First-principles data

When LiBeAs in P4/nmm is calculated with HSE06 + spin-orbit coupling, the undoped electrical conductivity over relaxation time at 900 K is 0.00080 ×10¹⁸ per Ω m s.
We ran r2SCAN on YSc$_{3}$(BO$_{3}$)$_{4}$ in P$\bar{1}$, triclinic and found that its ion-clamped dielectric constant is 3.51, its lattice contribution to the permittivity ε$_{latt}$ is 10.2, its refractive index is 1.87, its refractive index anisotropy (Δn) is 0.085, its reflectance in the transparent region below the gap is 0.093 and its electronic part of the polarisability (α$_{el}$) is 22.8 Å³ per formula unit.
We ran HSE06 + spin-orbit coupling on Ag$_{2}$SnTeS$_{2}$ in Imm2, orthorhombic and found that its Seebeck coefficient at zero doping and 600 K with 1/τ(E) ∝ DOS(E) is -782 μV/K and its Seebeck coefficient at zero doping and 900 K with 1/τ(E) ∝ DOS(E) is -521 μV/K.
When electrons as charge carriers in ordered CdTe$_{0.5}$S$_{0.5}$ in I$\bar{4}$2d, tetragonal is calculated with HSE06 + spin-orbit coupling, the highest power factor normalised by the relaxation time at 300 K is 1.4 ×10¹⁰ W/(m K² s), the highest power factor normalised by the relaxation time at 600 K is 3.9 ×10¹⁰ W/(m K² s) and the highest power factor normalised by the relaxation time at 900 K is 7.0 ×10¹⁰ W/(m K² s).
When electrons in SrBiGaO4 in Cmcm is calculated with r2SCAN + spin-orbit coupling, the Seebeck coefficient (1e+18 cm⁻³ doping, 300 K) is -452 μV/K, the Seebeck coefficient (1e+19 cm⁻³ doping, 300 K) is -258 μV/K, the Seebeck coefficient (1e+20 cm⁻³ doping, 300 K) is -97 μV/K and the Seebeck coefficient (1e+21 cm⁻³ doping, 300 K) is -29 μV/K.
We ran r2SCAN on SrPtO$_{3}$ in Cmcm, orthorhombic (calculated at 600 K) and found that its κ$_{lat}$ is 13 W m-1 K-1, its isotopically pure lattice thermal conductivity is 13 W m-1 K-1, its lattice thermal conductivity including grain-boundary scattering (100 nm grains) is 9.5 W m-1 K-1, its thermal diffusivity of the lattice is 4.2 mm²/s, its C$_{V}$ is 3.10 MJ/(m³ K) and its specific-heat-weighted anharmonic phonon linewidth in percent of frequency is 1.5.
When half-Heusler ScPdSb in F-43m is calculated with r2SCAN, the effective e$_{33}$ along the optimum direction is 0.18 C/m², the largest longitudinal piezoelectric modulus d is 1.5 pC/N, the highest shear-mode piezoelectric charge coefficient is 2.6 pC/N, the absolute value of the hydrostatic piezoelectric charge coefficient is 0.0 pC/N, the maximum longitudinal piezoelectric voltage coefficient is 8.6 mV m/N and the maximum thickness-mode electromechanical coupling coefficient k_t² is 0.1 %.
We ran r2SCAN on Nb2O3 in C2/c and found that its NN Nb–O separation is 2.06 Å.